DFT results

At the HSE06 with spin-orbit coupling where it matters, at 300 K level, SbO(AsO4) (P212121, orthorhombic) (carriers: electrons) shows a density-of-states mass of the electrons in HSE06 of 0.41 mₑ.

According to HSE06, NdZnAsO (P4/nmm, tetragonal) has a density of 6.72 g/cm³ and an energy above competing phases of -78 meV/atom.

At the G0W0 with spin-orbit coupling level, NaLiSn3O7 (P-1, triclinic) shows a calculated band gap of 4.8 eV.

According to r2SCAN, Ta16Au3Ge3C8 (Imm2, orthorhombic) has a density of 14.37 g/cm³, a cohesive energy of 7.53 eV/atom and a states at Fermi level of 0.32 per eV per atom.